Computed values

FeCo<sub>4</sub>Ga<sub>3</sub> (P4/mmm), neutral Ga vacancy (8-fold site), 32-atom supercell
functional: GGA-PBEsol
remark: doubtful
net spin moment of the cell: 19.38 μB